We ran r²SCAN on interstitial C at the coincidence interface of NiAl(110) with N-terminated wurtzite AlN(000-1) (one solute atom per 0.93 nm², matched at 8:11 surface cells, rotated by 12.4°, AlN strained by 3.7% and -2.7%) (remark: not checked against measurements; an idealized interface, with no sites tried inside the AlN) and found that its segregation energy for the energetically preferred site, interstitial solute in bulk NiAl as reference (negative = stable segregation) is -1.94 eV.

We ran RPBE on the asymmetric 52.2° Σ75 (3 $\bar{4}$ 0)/(2 $\bar{1}$1 10) grain boundary of CsCl-type NiAl with interstitial oxygen (MLFF-screened site, rank 73 out of 141 counting from the most stable, areal solute concentration 0.81 atoms/nm²) (remark: not checked against measurements; counted from an added atom in the bulk, though it's lower there on a host's site; it moved off that site as it relaxed; may depend on the cell's size) and found that its segregation energy from an interstitial site in bulk NiAl (negative if bound) is -1.37 eV.